Calculated properties

At the PET-OMat-S (machine-learned potential) level, V_Zn^× (site 2 of 4) in ordered Sr0.25Ca0.75Zn2 (P3m1, #156) (36 atoms per supercell, pure elements as reference) shows a defect formation enthalpy ΔH_f of 0.87 eV.